Calculated properties

We ran rev-vdW-DF2 on an ordered monolayer of the phosphonic acid C12H27O3P (R-PO(OH)2 → RPO3* + H2, R = dodecyl) on unmodified gold (111) (4.58 molecules/nm², 1 per cell) (remark: not checked against measurements; without the herringbone reconstruction) and found that its energy change per molecule on reaction of the gas with the uncoated surface (negative if energy is released) is 0.35 eV, its energy change per unit area on reaction of the gas with the uncoated surface (negative if energy is released) is 1.6 eV/nm² and its φ (uncoated substrate) is 5.44 eV.
We ran PBEsol ΔSCF on r²SCAN geometries on an O atom (bonded to 4 Zr at 2.05 to 2.50 Å; 4.4 Å into the amorphous ZrO2 from the electrode's outer plane) in a stack of TiN(001)/a-ZrO₂/TiN(001) stack (remark: atoms' shifts narrowly missed their lab check; one small model of the interface; the stack has a lower, rebuilt form; the oxide's binding energies are probably too high) and found that its O 1s binding energy relative to the Fermi level, calibrated to one measured line is 530.57 eV.
When an O vacancy near the nitrided SiO₂/4H-SiC interface (polar faces) (SiO₂/Si-face 4H-SiC(0001) after nitridation, within the amorphous SiO₂ layer 3.0 Å from interface 1, bonded neighbors of the site: 2 Si) is calculated with HSE06 (remark: one site in one model; a lower state of another sort isn't counted; this method missed its lab check), the thermodynamic charge-state transition energy (+2/0) measured from the valence band top of 4H-SiC is 0.84 eV, the (+2/0) level below EC of 4H-SiC is 2.30 eV, the (+2/0) charge transition level above the VBM of amorphous SiO₂ is 3.37 eV and the separation between the amorphous SiO₂ conduction-band edge and the +2/0 trap level, EC − Et is 4.10 eV.
We ran r²SCAN+rVV10 on rescaled rev-vdW-DF2 geometries on W substituting for one Si atom at a depth of 3.8 Å in Co/Si-terminated CoSi₂(110) (remark: the same calculation in rev-vdW-DF2 missed its lab check on pure metals) and found that its W_Si defect formation energy with chemical potentials from solid W and solid Si is 1.16 eV.